{"compound": "CH₃OH* → CH₃O* + H*, Ru(0001), 3.1 Me-amd nm⁻² precoverage", "system": "1.59 nm² cell, Me-amd: N,N'-dimethylacetamidinate", "method": "rev-vdW-DF2", "remark": "not checked against measurements", "reaction energy E_rxn, non-interacting separate adsorbates [eV]": -0.39}
{"compound": "hydroxylated α-Al2O3(0001), with 5.1 terminal OH and 5.1 bridging OH per nm²", "system": "etch step *Al + *OH + HBr(g) → *Al-Br + H2O(g) (HBr turning OH into H2O), 1.37 nm² cell", "method": "rev-vdW-DF2//r²SCAN+rVV10", "remark": "not checked against measurements", "ΔE_r for the most favorable site identified (isolated reactants → isolated products) [eV]": -0.33}
{"compound": "a-Ta₃N₅", "system": "reaction Ta-N + CH3OH → Ta-OCH3 + H-N of one molecule with one Ta-N bond, for cleavage of one 1.91 Å bond chosen for its low final-state energy, with attack on Ta bound to 6 N and the leaving N bridging 3 Ta at 95° and 112° to the cleaved bond", "method": "PBE0-D3(BJ) on r²SCAN+rVV10 geometries", "remark": "the same calculation in r2SCAN+rVV10 missed its lab check on reaction energies; a learned potential made the glass; other bonds change too; the search is unsure in glasses with a metal; the molecule falls apart with no barrier; the attacked bond doesn't fully break", "energy of reaction from the separated gas molecule and glass, negative when energetically favored [eV]": -0.17}
{"compound": "α-cristobalite SiO2(101) with 4.9 single silanols per nm²", "system": "etch step (*O)2SiCl2 + HCl(g) + H2O(g) → (*O)SiCl3 + *OH + H2O(g) (HCl breaking the Si-O back bond, with H2O as the proton's relay; once the site has reacted with 1 HCl), 1.63 nm² cell", "method": "r²SCAN+rVV10", "remark": "not checked against measurements", "reaction energy ΔE_r (free reactants → free products) [eV]": 0.60, "ΔE_r for the most favorable site identified (isolated reactants → isolated products) [eV]": -0.01, "energy of reaction from infinitely separated reactants to surface-bound products prior to desorption [eV]": -0.02}
{"compound": "the reaction CoCl2* + Si* → CoCl* + SiCl* on Co/Si-terminated CoSi2(110)", "method": "rev-vdW-DF2", "remark": "this method puts whole depositions too far uphill", "reaction energy E_rxn, non-interacting separate adsorbates [eV]": -1.29}
{"compound": "GaN(0001) with 0.75 ML OH and 0.25 ML H₂O on the uppermost Ga atoms (ML per top Ga)", "system": "reaction O-H* + TiCl4 → O-TiCl3* + HCl (first ligand exchange), 1.05 nm² supercell", "method": "r²SCAN+rVV10", "remark": "not checked against measurements; the polar slab has an unscreened field", "energy of the separated products relative to the separated reactants, at the best site found [eV]": -1.21}
{"compound": "O-transfer step from adsorbed CCCHCHCO to the Rh(100) surface, CCCHCHCO* → CCHCHCC* + O*", "method": "r²SCAN+rVV10//rev-vdW-DF2", "remark": "not checked against measurements", "reaction energy E_rxn, non-interacting separate adsorbates [eV]": 0.54}
{"compound": "conversion of the ring species cyclo[CH₂CH₂CH₂CH₂CH₂CH]* to cyclo[CH₂CH₂CH₂CH₂CHCH]* with release of H* onto Pt(111)", "method": "rev-vdW-DF2", "remark": "not checked against measurements", "reaction energy E_rxn, non-interacting separate adsorbates [eV]": -0.14}
{"compound": "surface reaction Al(CH₃CH(CH₂)CH₃)(C5H5)(ad) → Al(C5H5)(ad) + CH₃CH(CH₂)CH₃(ad) on Al-terminated NiAl (100)", "method": "rev-vdW-DF2", "remark": "this method puts whole depositions too far uphill; an adsorbate's ring lies on the surface, and has nearly left its metal", "reaction energy E_rxn, non-interacting separate adsorbates [eV]": -0.35}
{"compound": "Br-transfer step from adsorbed SiHBr₃ to the W(110) surface, SiHBr₃* → SiHBr₂* + Br*", "method": "rev-vdW-DF2", "remark": "not checked against measurements", "reaction energy E_rxn, non-interacting separate adsorbates [eV]": -2.98}
{"compound": "clean GaAs(111)A-(2×2) surface", "system": "reaction GaCl3(g) → GaCl2* + Cl* (dissociative adsorption; GaCl2 goes to the As atom and Cl to the Ga atom) at two bonded surface atoms (bare Ga and bare As), 1.66 nm² supercell", "method": "HSE06-D3(BJ)//r²SCAN+rVV10", "remark": "not checked against measurements; other bonds change too", "energy change on going from the separated reactants to the product [eV]": -2.79}
{"compound": "elementary step HCl* + O* → OH* + Cl* on RuAl(110) with mixed Al/Ru termination", "method": "r²SCAN+rVV10//rev-vdW-DF2", "remark": "not checked against measurements; the slab's lower magnetic state isn't used", "reaction energy E_rxn, non-interacting separate adsorbates [eV]": -1.05}
{"compound": "hydrogen-passivated Ge(100)-2×1 surface with one hydrogen atom on each dimer atom", "system": "etch step (*Ge)2(*GeH)GeF + F2(g) → (*Ge)2GeF2 + *GeHF (F2 breaking the Ge-Ge dimer bond), cell area 1.28 nm²", "method": "rev-vdW-DF2//r²SCAN+rVV10", "remark": "not checked against measurements", "E_rxn (product minus isolated reactants) [eV]": -6.29}
{"compound": "fluorine-passivated Si(100)-2×1 surface with one fluorine atom on each dimer atom", "system": "etch step (*Si)2(*SiF)SiF + F2(g) → (*Si)(*SiF)SiF2 + *SiF (F2 breaking the Si-Si back bond; doped with P; P in place of a subsurface Si, two bonds from the site), cell area 1.18 nm²", "method": "HSE06-D3(BJ)//r²SCAN+rVV10", "remark": "not checked against measurements; a state is metallic, and so sensitive to the k-mesh; for very heavy doping, and the dopant's effect is uncertain by about 0.1 eV; its electronic state is in doubt", "E_rxn (product minus isolated reactants) [eV]": -6.84}
{"compound": "SiH₃CH₃* → SiH₂CH₃* + H* on Si-precovered Ni/Si-terminated NiSi(111) (2.6 Si/nm²)", "system": "supercell area of 1.16 nm²", "method": "optB88-vdW//rev-vdW-DF2", "remark": "not checked against measurements", "reaction energy E_rxn, non-interacting separate adsorbates [eV]": -0.72}
{"compound": "a-GeO₂", "system": "reaction Ge-O + HBr → Ge-Br + H-O of one molecule with one Ge-O bond, one typical bond, r = 1.74 Å, θ(Ge–O–Ge) = 127°, nearest neighbors of attacked Ge: 4 O, of leaving O: 2 Ge", "method": "PBE0-D3(BJ) on r²SCAN+rVV10 geometries", "remark": "the same calculation in r2SCAN+rVV10 missed its lab check on reaction energies; a learned potential made the glass; the attacked bond doesn't fully break", "energy of reaction from the separated gas molecule and glass, negative when energetically favored [eV]": 0.39}